Simulation summary

Q: What does r2SCAN+rVV10 give for Au2BiSb3 in R-3?
A: The modulus of the antimony nuclear quadrupole coupling e²Qq/h is 27.7 MHz and the highest NQR transition frequency for Sb is 7.61 MHz.

Q: What does r²SCAN give for FeZn3 in P63/mmc?
A: The ΔHf is 0.00 eV per atom.